[the RPA on the bulk modulus (on r2SCAN's orbitals)] Ga2GeSe in I-42d: bulk modulus by the RPA = 70 GPa
[GW (G0W0@HSE06)] Ba2ZnSe3 in #62: theoretical band gap = 3.40 eV
[HSE] Al2BiAs in I-42d: theoretical band gap = 1.40 eV
[HSE] CaLaFeSnO6 in #7: theoretical band gap = 3.80 eV
[r²SCAN] LiPtAl2 in #225: net moment = 0.00 μB per atom
[r²SCAN] Ti6IrGa (100) in #200: surface energy = 2.03 J/m²
[HSE] La2Zr2O7 in Cmc21: theoretical least direct gap = 5.34 eV
[r²SCAN] δ-Ni2Al3 in P-3m1, (02-21) surface, no spin: work function = 4.23 eV
[HSE] Gd2HgO4 in #12: theoretical band gap = 3.83 eV
[r²SCAN] Tc2Si in #62 (remark: the magnetic order is undecided): largest atomic moment = 0.38 μB, magnetisation = 0.00 T, size of the spin polarisation at Fermi level = 0.00 %, lead of parallel spins over the best other order = -2 meV per magnetic atom
[PBEsol+DMFT at 600 K] Sc4TiN5 in #139: magnetic ions' share of the states at the poorer edge of the gap by DMFT, taken as 0 if there is no gap or a wide band sets it = 0.00 %
[r2SCANh] Mg2Pt3O8 in P63mc: theoretical least direct gap = 2.54 eV, density = 8.64 g/cm³, energy above competing phases = 25 meV/atom
[r2SCAN+U] Pb2WO5 in #12: energy of formation = -1.84 eV per atom
[r²SCAN] LaCrSe3 in #62: shear modulus = 41 GPa, Young's modulus = 105 GPa
[a test of r2SCAN+U's magnetic order (no splitting calculated)] Mn3V2Si3O12 in Ia-3d (remark: not an altermagnet): mean altermagnetic splitting in HSE06 = 0.000 eV
[r²SCAN] hexagonal Mn3Ge in P63/mmc: gain of a non-collinear order over the lowest collinear one = 113.2 meV per magnetic atom, gain of a non-collinear order with the crystal held = 117.4 meV per magnetic atom, gain of a non-coplanar order over the lowest flat or collinear one = 0.0 meV per magnetic atom, gain of the lowest order found, collinear or not, over the try's own = 113.2 meV per magnetic atom, angle between the nearest spins that lie on no one line = 120 °, net moment per magnetic atom with spins free to turn = 0.00 μB